[r2SCAN+rVV10] Zr2CoCuGe2 (space group Pmc21): crystallographic density Dx = 7.91 g/cc, energy above the lowest-energy combination of other phases = 10 meV per atom, cohesive energy (E_coh) = 5.54 eV/atom, Fermi-level density of states = 0.25 per eV per atom
[r2SCANh] CGe8N32Si7Zn16 (space group P1): formation enthalpy = -0.58 eV/atom
[r²SCAN] PtSiSr (space group P2_13), (201) slab: surface energy = 1.16 J m-2
[r²SCAN] B2Ir2Zn (space group I4/mmm): crystallographic density Dx = 14.10 g/cc, energy above the lowest-energy combination of other phases = -78 meV per atom, cohesive energy (E_coh) = 5.97 eV/atom, Fermi-level density of states = 0.13 per eV per atom
[r2SCAN+rVV10] Cu2ZnGeTeS3 (space group Cm): mean atomic volume = 20.2 Å^3/atom
[the study of a defect (r2SCAN+rVV10, against HSE06's band edges)] Cu2GaInSe2Te2 (space group C2), Ca in an interstitial position: E_form (mid-gap Fermi level, growth conditions favoring the defect) = 2.80 eV, interstitial formation energy at mid-gap (elemental reference) = -0.99 eV
[r²SCAN] LaFeTeO6 (space group P-31c): net spin moment = 0.00 μ_B/atom
[r²SCAN] Zr2AlGe (space group Amm2): mean atomic volume = 19.2 Å^3/atom
[r²SCAN] BReW (space group Fmmm), (100) slab: surface energy = 3.13 J m-2
[r2SCAN+U] CuMnTe4O10 (space group P42/nbc): compression modulus = 54 GPa
[r²SCAN] C6In3Zr4 (space group P6_3/mmc): crystallographic density Dx = 6.91 g/cc, energy above the lowest-energy combination of other phases = 473 meV per atom, cohesive energy (E_coh) = 5.96 eV/atom, Fermi-level density of states = 0.10 per eV per atom
[r²SCAN] HoCuIn (space group P-62m): formation enthalpy = -0.51 eV/atom
[a constant relaxation time in r2SCAN with spin-orbit coupling] Cd2Sb2Sr (space group P-3m1), temperature: 300: S (undoped, T = 300 K) = -154 μV K⁻¹
[r²SCAN] Ga2AlP3 (space group I-4m2), (116) surface: surface energy = 0.96 J m-2
[HSE] O4PbTl2 (space group Fd-3m): calculated band gap Eg = 2.20 eV
[r²SCAN] GdSi2 (space group I41/amd): largest atom-resolved magnetic moment = 7.08 μ_B, spontaneous magnetization = 0.00 T, abs(P(EF)) = 0.00 %, magnetic energy difference ΔE = E_other − EFM (lowest-energy other order) = -31 meV per magnetic atom